Formula; Case; Functional; Remark; Result
acid hydrolysis of the Si–C bond in the low-k organosilicate cluster model Si(CH3)(OH)2-CH3 by aqueous H3O⁺; with 3 extra water molecules treated explicitly, 1 mol L⁻¹ etchant, via a dissociative pathway; ωB97M-V/C-PCM//B3LYP-D4; "this method missed its lab check; probably too high, as the hydronium must stay beside the bond"; "free energy of the pre-reaction complex with respect to the isolated reactants at 25 °C 25.2 kJ/mol; Gibbs energy of the first transition state relative to the separated reactants (Si-C breaks and H transfer, 25 °C) 158.2 kJ/mol; Gibbs free energy of the intermediate (bond cleaved, nothing in its place) relative to the separated reactants at 25 °C 101.4 kJ/mol; Gibbs free energy of the product complex relative to the separated reactants at 25 °C -49.7 kJ/mol"
Ge–H bond of the SiGe model cluster GeH2(SiH3)–H oxidized by aqueous CH3C(O)OOH in the presence of HF; one-step oxidation mechanism, with 3 additional explicit waters, etchant as a preformed complex at 1 M; r2SCAN-D4/SMD//B3LYP-D4; this method missed its lab check; "free energy of the pre-reaction complex with respect to the isolated reactants at 25 °C 26.8 kJ/mol; Gibbs free energy of the transition state (Ge–O and H–O formation, Ge–H and O–O cleavage) relative to the separated reactants at 25 °C 68.5 kJ/mol; Gibbs free energy of the product complex relative to the separated reactants at 25 °C -331.5 kJ/mol"
HF2⁻-mediated scission of the B–N bond in B(NH2)2–NHB(NH2)2 in water (boron nitride cluster model); associative attack at 1 molar etchant, with 3 more water molecules included explicitly; ωB97M-V/SMD//B3LYP-D4; this method missed its lab check; "free energy of the pre-reaction complex with respect to the isolated reactants at 25 °C 33.6 kJ/mol; G(TS1) − G(separated reactants) for B–F formation at 25 °C 58.7 kJ/mol; free energy of intermediate 1 (adduct) at 25 °C with respect to the separated reactants 1.7 kJ/mol; relative Gibbs energy of the adduct INT2 (25 °C, separated reactants as zero) 54.7 kJ/mol; Gibbs free energy change for forming the third intermediate (adduct) from the isolated reactants at 25 °C 29.7 kJ/mol; G_rel of the 4th TS (B–N bond-breaking step, 25 °C, separated reactants as reference) 45.0 kJ/mol"
Ti(OH)3–OTi(OH)3 + H3O⁺(aq) (Ti–O acid hydrolysis, TiO2 cluster model); 3 extra explicit H2O, [etchant] = 1 M, hydrolysis pathway; r2SCAN-D4/SMD//B3LYP-D4; "this method missed its lab check; includes the metal's uptake of water; the metal may hold too few waters; forms with a further bridge, which can be much lower, were left out"; "free energy of the pre-reaction complex with respect to the isolated reactants at 25 °C -14.6 kJ/mol; activation free energy ΔG‡ for breaking the Ti-O bond at 25 °C (referenced to infinitely separated reactants) 34.9 kJ/mol; Gibbs free energy of the product complex relative to the separated reactants at 25 °C 8.6 kJ/mol"
aqueous-phase scission of the tin–oxygen bond in Sn(OH)3-OSn(OH)3 (a molecular model for SnO2) by the HF2⁻ ion; 2 extra explicit H2O, [etchant] = 1 M, incoming ligand coordinates to the metal first; r2SCAN-D4/SMD//B3LYP-D4; "this method missed its lab check; includes the metal's uptake of water; the metal may hold too few waters; forms with a further bridge, which can be much lower, were left out"; "free energy of the pre-reaction complex with respect to the isolated reactants at 25 °C -52.9 kJ/mol; Gibbs free energy of the first transition state (Sn-F bond formation and H transfer) relative to the separated reactants at 25 °C -41.2 kJ/mol; Gibbs free energy of the first intermediate (bond intact, new non-water ligand on the metal) relative to the separated reactants at 25 °C -109.3 kJ/mol; ΔG(separated reactants → transition state 2) for forming the Sn–F bond at 25 °C -93.9 kJ/mol; G(INT2) − G(separated reactants) at 25 °C (bond intact, new non-aqua ligand on the metal) -158.4 kJ/mol; ΔG(TS3, Sn–O cleavage) vs. separated reactants at 25 °C -101.5 kJ/mol"
Si–O bond cleavage in SiH2(OSiH3)–OSiH3 (hydrogen silsesquioxane cluster model) by F⁻ in aqueous solution; associative attack at 1 molar etchant, with 3 more water molecules included explicitly; DLPNO-CCSD(T)/CBS//B3LYP-D4 plus ωB97M-V/SMD solvation; this method missed its lab check; "free energy of the pre-reaction complex with respect to the isolated reactants at 25 °C 31.0 kJ/mol; Gibbs energy of the addition intermediate at 25 °C measured from the isolated reactants 29.0 kJ/mol; Gibbs free energy of the product complex relative to the separated reactants at 25 °C 38.0 kJ/mol"
the aqueous cleavage of the Ga-O bond of Ga(OH)2(H2O)-OSi(OH)3 (a cluster model of a silicate of Ga) by H2O2 (keeping its O-O bond); 3 further explicit waters, etchant at 1 mol/L, a path on which the metal first binds the new group; r2SCAN-D4/SMD//B3LYP-D4; "this method missed its lab check; includes the metal's uptake of water; the metal may hold too few waters; forms with a further bridge, which can be much lower, were left out"; "free energy of the pre-reaction complex with respect to the isolated reactants at 25 °C -22.7 kJ/mol; G(TS1) − G(separated reactants) for Ga–O formation at 25 °C 0.2 kJ/mol; Gibbs free energy of the first intermediate (bond intact, new non-water ligand on the metal) relative to the separated reactants at 25 °C -5.8 kJ/mol; ΔG‡ of TS2 (2 H transfers) measured from the separated reactants at 25 °C -3.8 kJ/mol; G(INT2) − G(separated reactants) at 25 °C (bond intact, new non-aqua ligand on the metal) -14.8 kJ/mol; G(TS3, 2 H transfers) − ΣG(isolated reactants) at 25 °C 6.8 kJ/mol"
aqueous-phase scission of the silicon–oxygen bond in Si(OH)F2-OSiH3 (a molecular model for SiO2) by the OH⁻ ion; associative attack at 1 molar etchant, with 6 more water molecules included explicitly; LC-ωPBE-D3(BJ)/SMD//B3LYP-D4; this method missed its lab check; "free energy of the pre-reaction complex with respect to the isolated reactants at 25 °C -35.3 kJ/mol; G(TS1) − G(separated reactants) for Si–O formation at 25 °C -0.2 kJ/mol; free energy of intermediate 1 (adduct) at 25 °C with respect to the separated reactants -3.7 kJ/mol; ΔG‡ of TS2 (3 H transfers) measured from the separated reactants at 25 °C 1.9 kJ/mol; relative Gibbs energy of the adduct INT2 (25 °C, separated reactants as zero) -54.0 kJ/mol; ΔG(TS3, Si–O cleavage) vs. separated reactants at 25 °C 10.7 kJ/mol"
aqueous oxidation of the Ge-Ge bond of GeH3-GeH3 (a cluster model of germanium) by H2SO5; one-step oxidation mechanism, with 3 additional explicit waters, etchant as a preformed complex at 1 M; ωB97M-V/SMD//B3LYP-D4; this method missed its lab check; "free energy of the pre-reaction complex with respect to the isolated reactants at 25 °C 30.2 kJ/mol; Gibbs free energy of the product complex relative to the separated reactants at 25 °C -350.8 kJ/mol"
aqueous B(OH)2-OSi(OH)3 + H2O reaction (B-O cleavage, borosilicate glass cluster model); microsolvated with 1 extra H2O, in neat H2O, associative (via adduct); ωB97M-V/SMD//B3LYP-D4; this method missed its lab check; "free energy of the pre-reaction complex with respect to the isolated reactants at 25 °C 12.6 kJ/mol; G(TS1) − G(separated reactants) for B–O formation at 25 °C 40.3 kJ/mol; Gibbs energy of the addition intermediate at 25 °C measured from the isolated reactants 39.1 kJ/mol; Gibbs energy change from the separated reactants to transition state 2 (B–O bond scission accompanied by 2 hydrogen transfers) at 25 °C 83.0 kJ/mol; Gibbs free energy of the product complex relative to the separated reactants at 25 °C 16.5 kJ/mol"
NH3-promoted hydrolytic Si-H bond rupture in the SiH(GeH3)2-H cluster of SiGe in water; associative attack at 1 molar etchant, with 3 more water molecules included explicitly; r2SCAN-D4/SMD//B3LYP-D4; this method missed its lab check; "free energy of the pre-reaction complex with respect to the isolated reactants at 25 °C 29.3 kJ/mol; Gibbs free energy of the first transition state (Si-O bond formation and H transfer) relative to the separated reactants at 25 °C 72.4 kJ/mol; free energy of intermediate 1 (adduct) at 25 °C with respect to the separated reactants 57.7 kJ/mol; Gibbs energy of the 2nd intermediate with respect to the infinitely separated reactants at 25 °C (bond ruptured, new group attached to the centre) 85.3 kJ/mol; Gibbs free energy of the product complex relative to the separated reactants at 25 °C -40.8 kJ/mol"
OH⁻-mediated Si-Si bond rupture of SiF3-SiH2BH3⁻ in aqueous solution, a cluster model of p-type (B-doped) Si; associative attack at 1 molar etchant, with 3 more water molecules included explicitly; ωB97M-V/C-PCM//B3LYP-D4; "this method missed its lab check; continuum solvation is poor at so high a charge"; "free energy of the pre-reaction complex with respect to the isolated reactants at 25 °C 42.1 kJ/mol; Gibbs energy of the addition intermediate at 25 °C measured from the isolated reactants -27.8 kJ/mol; G(TS2) − G(separated reactants) for Si–Si cleavage with H transfer at 25 °C 96.4 kJ/mol; Gibbs free energy of the product complex relative to the separated reactants at 25 °C -155.7 kJ/mol"
the aqueous cleavage of the Hf-N bond of HfF3-NH2 (a cluster model of the oxidised surface of a nitride of Hf) by F⁻; 3 further explicit waters, etchant at 1 mol/L, a path on which the metal first binds the new group; LC-ωPBE-D3(BJ)/SMD//B3LYP-D4; "this method missed its lab check; includes the metal's uptake of water; the metal may hold too few waters"; "free energy of the pre-reaction complex with respect to the isolated reactants at 25 °C -147.8 kJ/mol; G(TS1) − G(separated reactants) for Hf–F formation at 25 °C -108.5 kJ/mol; Gibbs free energy change from the separated reactants to the bond-intact intermediate bearing a new non-water ligand on the metal center at 25 °C -182.2 kJ/mol; relative free energy of TS2 at 25 °C (Hf-N cleavage, separated reactants taken as zero) -125.6 kJ/mol; Gibbs free energy of the product complex relative to the separated reactants at 25 °C -178.2 kJ/mol"
aqueous oxidation of the Si-P bond of SiH2(OH)-PH2 (a cluster model of phosphorus-doped silicon) by H2O2 with HF; extra explicit H2O: 3, etchant: 1 M and preassociated, oxidation: multistep; PBE0-D3(BJ)/SMD//B3LYP-D4; this method missed its lab check; "free energy of the pre-reaction complex with respect to the isolated reactants at 25 °C 13.9 kJ/mol; Gibbs free energy of the first transition state (Si-O bond formation and 2 H transfers) relative to the separated reactants at 25 °C 45.0 kJ/mol; Gibbs energy of the addition intermediate at 25 °C measured from the isolated reactants 46.2 kJ/mol; ΔG of the second saddle point relative to separated reactants, P-O bond formation, Si-P and O-O bond rupture, 3 H transfers, 25 °C 80.5 kJ/mol; Gibbs free energy of the product complex relative to the separated reactants at 25 °C -405.2 kJ/mol"
cleavage of the Ga–O bond by H2O2 (O–O bond retained) in water for the GaF2(H2O)-OGa(OH)2(H2O) cluster model of Ga2O3; 3 extra explicit H2O, [etchant] = 1 M, incoming ligand coordinates to the metal first; PBE0-D3(BJ)/SMD//B3LYP-D4; "this method missed its lab check; includes the metal's uptake of water; the metal may hold too few waters; forms with a further bridge, which can be much lower, were left out"; "free energy of the pre-reaction complex with respect to the isolated reactants at 25 °C -21.0 kJ/mol; Gibbs free energy of the first transition state (Ga-O bond formation and H transfer) relative to the separated reactants at 25 °C 16.0 kJ/mol; Gibbs free energy change from the separated reactants to the bond-intact intermediate bearing a new non-water ligand on the metal center at 25 °C -4.7 kJ/mol; relative free energy of TS2 at 25 °C (Ga-O cleavage, separated reactants taken as zero) 24.6 kJ/mol; Gibbs free energy of the product complex relative to the separated reactants at 25 °C 2.8 kJ/mol"
the aqueous cleavage of the Si-N bond of SiF3-NHBH2 (a cluster model of SiBN) by OH⁻; 3 further explicit waters, etchant at 1 mol/L, associative path; DLPNO-CCSD(T)/CBS//B3LYP-D4 plus ωB97M-V/SMD solvation; this method missed its lab check; "free energy of the pre-reaction complex with respect to the isolated reactants at 25 °C 25.4 kJ/mol; Gibbs free energy of the first transition state (Si-O bond formation and H transfer) relative to the separated reactants at 25 °C 38.6 kJ/mol; Gibbs energy of the addition intermediate at 25 °C measured from the isolated reactants -71.5 kJ/mol; Gibbs energy change from the separated reactants to transition state 2 (Si–N bond scission accompanied by 2 hydrogen transfers) at 25 °C 28.9 kJ/mol; Gibbs free energy of the product complex relative to the separated reactants at 25 °C -117.7 kJ/mol"
wet-etch cleavage of the Si–Sb linkage in SiF3–SbH2 by HF2⁻ in aqueous solution, a cluster model for antimony-doped silicon; associative attack at 1 molar etchant, with 3 more water molecules included explicitly; LC-ωPBE-D3(BJ)/SMD//B3LYP-D4; this method missed its lab check; "free energy of the pre-reaction complex with respect to the isolated reactants at 25 °C 30.6 kJ/mol; G(TS1) − G(separated reactants) for Si–F formation at 25 °C 31.9 kJ/mol; free energy of intermediate 1 (adduct) at 25 °C with respect to the separated reactants -5.7 kJ/mol; relative Gibbs energy of TS2 (Si-F formation and H transfer, 25 °C, separated reactants = 0) 18.7 kJ/mol; relative Gibbs energy of the adduct INT2 (25 °C, separated reactants as zero) -3.7 kJ/mol; free-energy change for forming the third intermediate (cleaved bond, new group at the reaction centre) from the separated reactants at 25 °C -1.4 kJ/mol"
aqueous reaction of water with the SiO2 model cluster Si(OH)2F-OSiH3 that breaks the Si–O bond; associative pathway in pure water, 4 extra explicit H2O; LC-ωPBE-D3(BJ)/SMD//B3LYP-D4; this method missed its lab check; "free energy of the pre-reaction complex with respect to the isolated reactants at 25 °C 10.1 kJ/mol; G(TS1) − G(separated reactants) for Si–O formation at 25 °C 44.6 kJ/mol; free energy of intermediate 1 (adduct) at 25 °C with respect to the separated reactants 31.3 kJ/mol; relative Gibbs energy of the adduct INT2 (25 °C, separated reactants as zero) 48.5 kJ/mol; free energy of the H-transfer transition state TS3 relative to the isolated reactants at 25 °C 56.1 kJ/mol; Gibbs free energy change for forming the third intermediate (adduct) from the isolated reactants at 25 °C 50.8 kJ/mol"
reaction of HF with GeH2(SiH3)–SiH3 (model compound for SiGe) that cleaves the Ge–Si linkage in aqueous solution; 1 extra explicit H2O, 1 M etchant, direct path, no adduct; PBE0-D3(BJ)/SMD//B3LYP-D4; this method missed its lab check; "free energy of the pre-reaction complex with respect to the isolated reactants at 25 °C 27.3 kJ/mol; free energy at 25 °C of the bond-cleaved intermediate with a new group on the centre, relative to the isolated reactants 231.9 kJ/mol; Gibbs free energy of the second transition state (H transfer) relative to the separated reactants at 25 °C 241.0 kJ/mol; Gibbs free energy of the product complex relative to the separated reactants at 25 °C 36.0 kJ/mol"
the aqueous cleavage of the In-As bond of In(OH)2(H2O)-AsH2 (a cluster model of InAs) by HF; 2 further explicit waters, etchant at 1 mol/L, a path on which the metal first binds the new group; LC-ωPBE-D3(BJ)/SMD//B3LYP-D4; "this method missed its lab check; includes the metal's uptake of water; the metal may hold too few waters"; "free energy of the pre-reaction complex with respect to the isolated reactants at 25 °C -13.7 kJ/mol; G(TS1) − G(separated reactants) for In–F formation at 25 °C 9.1 kJ/mol; Gibbs free energy of the first intermediate (bond intact, new non-water ligand on the metal) relative to the separated reactants at 25 °C -30.2 kJ/mol; ΔG‡ of TS2 (2 H transfers) measured from the separated reactants at 25 °C 53.9 kJ/mol; G(INT2) − G(separated reactants) at 25 °C (bond intact, new non-aqua ligand on the metal) 11.1 kJ/mol; ΔG(TS3, In–As cleavage) vs. separated reactants at 25 °C 21.9 kJ/mol"
aqueous-phase H3O⁺-promoted hydrolysis of the Si–O linkage in Si(OH)3-OH; A-type (associative) path, +1 explicit H2O, 1 M etchant; LC-ωPBE-D3(BJ)/SMD//B3LYP-D4; "this method missed its lab check; with so few waters the separated reactants lie too high, so the etchant seems too reactive"; "free energy of the pre-reaction complex with respect to the isolated reactants at 25 °C 24.2 kJ/mol; Gibbs energy of the addition intermediate at 25 °C measured from the isolated reactants 58.7 kJ/mol; Gibbs free energy of the product complex relative to the separated reactants at 25 °C 24.4 kJ/mol"
aqueous oxidation of the Si-Si bond of SiH(OSiH3)2-SiH3 (a cluster model of silicon's native oxide) by H2O2 with F⁻; extra explicit H2O: 3, etchant: 1 M and preassociated, oxidation: multistep; r2SCAN-D4/SMD//B3LYP-D4; this method missed its lab check; "free energy of the pre-reaction complex with respect to the isolated reactants at 25 °C 31.0 kJ/mol; Gibbs free energy of the first transition state (Si-O bond formation and H transfer) relative to the separated reactants at 25 °C 40.3 kJ/mol; Gibbs energy of the addition intermediate at 25 °C measured from the isolated reactants 30.6 kJ/mol; Gibbs free energy of TS2 (Si–O bond formation, Si–Si and O–O bond cleavage) relative to the separated reactants at 25 °C 31.7 kJ/mol; Gibbs free energy of the product complex relative to the separated reactants at 25 °C -503.0 kJ/mol"
Ga–P bond oxidation in Ga(OH)2(H2O)-PH2 (GaP cluster model) by aqueous H2O2; stepwise oxidation mechanism, 2 additional explicit waters, etchant concentration 1 mol/L; r2SCAN-D4/SMD//B3LYP-D4; "this method missed its lab check; includes the metal's uptake of water; the metal may hold too few waters"; "free energy of the pre-reaction complex with respect to the isolated reactants at 25 °C -14.6 kJ/mol; Gibbs free energy of the first transition state (Ga-O bond formation and 2 H transfers) relative to the separated reactants at 25 °C 22.1 kJ/mol; Gibbs free energy of the first intermediate (bond intact, new non-water ligand on the metal) relative to the separated reactants at 25 °C -9.4 kJ/mol; ΔG‡ of TS2 (2 H transfers) measured from the separated reactants at 25 °C 42.5 kJ/mol; G(INT2) − G(separated reactants) at 25 °C (bond intact, new non-aqua ligand on the metal) 5.0 kJ/mol; Gibbs energy of the third transition state relative to the separated reactants (P-O forming, Ga-P breaking, O-O breaking and H transfer, 25 °C) 29.5 kJ/mol"
breaking of the germanium–silicon bond of GeH(SiH3)2-SiH3, a cluster mimicking SiGe, by the F⁻ anion with the NH4⁺ cation in water; explicit solvation by 3 extra waters, 1 molar etchant in preassociated form, direct channel, not via an adduct; LC-ωPBE-D3(BJ)/SMD//B3LYP-D4; this method missed its lab check; "free energy of the pre-reaction complex with respect to the isolated reactants at 25 °C 24.4 kJ/mol; Gibbs energy of the first transition state relative to the separated reactants (Ge-F forms, Ge-O forms and Ge-Si breaks, 25 °C) 191.8 kJ/mol; free energy at 25 °C of the bond-cleaved intermediate with a new group on the centre, relative to the isolated reactants 190.7 kJ/mol; Gibbs free energy of the second transition state (H transfer) relative to the separated reactants at 25 °C 185.7 kJ/mol; Gibbs free energy of the product complex relative to the separated reactants at 25 °C 61.6 kJ/mol"